| Crystal | Symmetry | Method | Ordinary-ray index of refraction at a wavelength of 589 nm | Refractive index for 589 nm light polarised parallel to the c-axis |
|---|---|---|---|---|
| TlMnPaO6 | P312 | r2SCAN shifted to the HSE06 gap | 2.51 | 2.47 |